V5Au7 [C2/m] was studied in PBEsol+SOC (remark: doubtful), where its net magnetic moment μ equals 0.4 μB per atom.

PuMn2 [P63/mmc] was studied in PBEsol+SOC (remark: doubtful: the run may have ended in a false, metastable or unconverged electronic or spin state), where its net magnetic moment μ equals 0.2 μB per atom.

RuPtCuAl3 [Pmm2] was studied in PBEsol+SOC, where its net magnetic moment μ equals 0.1 μB per atom.

Within WC, FeIr4Al3 [P4/mmm] is found to have a net magnetic moment μ of 0.5 μB per atom.

Within r²SCAN, Co6Ga5Ge [Cmmm] (antiferromagnetic order between adjacent (001) planes) is found to have a net magnetic moment μ of 0.0 μB per atom.

Gd2CuO4 [I4/mmm] (uniaxial strain ∥ [100]: -0.8%) was studied in PBEsol, where its net magnetic moment μ equals 2.0 μB per atom.

Within LDA, V2MoS6 [P-6m2] is found to have a net magnetic moment μ of 0.1 μB per atom.

Within PBEsol, SrCrO2 [P4/mmm] (lattice parameters set to SrCuO2 values) is found to have a net magnetic moment μ of 0.7 μB per atom.

CrVMoN3 [P3m1] was studied in PBEsol+SOC (remark: doubtful), where its net magnetic moment μ equals 0.2 μB per atom.

Within PBEsol, Sr2LaFe3O9 [P-3m1] (under biaxial strain of +1% in the (0001) plane) is found to have a net magnetic moment μ of 0.6 μB per atom.

PdAu5Ni4 [Cmmm] was studied in HSEsol, where its net magnetic moment μ equals 0.4 μB per atom.

Pd3Pt2Ni3 [R3m] (P = 4 GPa) was studied in r²SCAN, where its net magnetic moment μ equals 0.5 μB per atom.

Mg6MnO8 [Fm-3m] (-1% uniaxial strain along [001]) was studied in PBE0-1/3, where its net magnetic moment μ equals 0.2 μB per atom.

Within HISS, Co3RuAg6Cu6 [Pm] (+1% uniaxial strain along [100]) is found to have a net magnetic moment μ of 0.5 μB per atom.

BaFeSeO6 [P312] (lattice parameters set to BaFeTeO6 values) was studied in r²SCAN, where its net magnetic moment μ equals 0.2 μB per atom.

EuIn2 [Imma] was studied in PBEsol, where its net magnetic moment μ equals 2.4 μB per atom.